Simulation summary

- TiN(111), with a full layer of F in the places of the next N, reaction F* + HfCl4 → Cl* + HfFCl3, 0.93 nm² cell: r2SCAN+rVV10 (remark: this method missed its lab check on barriers) activation barrier (from the adsorbed state) 0.89 eV, transition-state energy (relative to the separated reactants) 0.45 eV
- β-phase Si3N4(0001) with mixed surface termination, 6.0 NH2 plus 6.0 NH per nm², etch step (*N)2SiF2 + H2(g) → (*N)SiHF2 + *NH (H2 breaking the Si-N back bond; once the site has reacted with 1 HF; the site also has a dative bond to *NH2), in-plane supercell area: 1.50 nm2: HSE06-D3(BJ)//r2SCAN+rVV10 (remark: r2SCAN+rVV10 missed its lab check on barriers) activation barrier (from the adsorbed state) 1.70 eV, transition-state energy (relative to the separated reactants) 1.60 eV
- α-cristobalite SiO2(101) with 4.9 Q3 silanols (single Si-OH) per nm², reaction O-SiMe2(NMe2)* + H2O2 → O-SiMe2(OOH)* + HNMe2 (co-reactant's ligand exchange; following O-H* + SiMe2(NMe2)2 → O-SiMe2(NMe2)* + HNMe2; the grafted Si is bonded to one O of the surface), 1.63 nm² simulation cell: RPBE//r2SCAN+rVV10 (remark: r2SCAN+rVV10 missed its lab check on barriers; a higher saddle may lie on the way; a lower path may exist) activation barrier (from the adsorbed state) 1.23 eV, transition-state energy (relative to the separated reactants) 0.96 eV, reverse barrier (from the adsorbed products) 1.92 eV, overall barrier (largest rise from any state to a later one, desorption included) 1.23 eV
- pristine Co(0001), reaction C2H3O2* → C2H3O* + O* at a full inhibitor layer of acetic acid (bound by AcOH → C2H3O2* + ½ H2; 6.8 per nm²), 1.47 nm² periodic slab model: rev-vdW-DF2//r2SCAN+rVV10 (remark: r2SCAN+rVV10 missed its lab check on layers' densities and losses; other bonds change too) activation barrier 1.05 eV